crystal  system  functional  remark  net spin moment (charge state +2) [μB]  length of the C atom's shortest bond, to N (charge state +2) [Å]  intrinsic atomic orbital (IAO) charge of the C atom (charge state +2) [e]
C on Si's site near the interface of nitrided SiO2 on the polar faces of 4H-SiC  0.7 Å into the 4H-SiC from interface 1, the Si face, (0001), of 4H-SiC against nitrided SiO2, at a site bonded to 3 C + 1 N  HSE06 hybrid DFT  one site in one model  0.00  1.356  0.26